amorphous InGaZnO4 of low density (4.75 g/cm³), Ga atom (bonded to 4 O at 1.82 to 1.89 Å), defect-free, quenched sample 7
functional: r2SCAN meta-GGA
remark: such values missed their lab check; a learned potential made the glass; the sign means little, as η is near 1
C_Q (e²qQ/h) of ⁷¹Ga: 13.0 MHz
asymmetry parameter η of the electric field gradient tensor: 0.92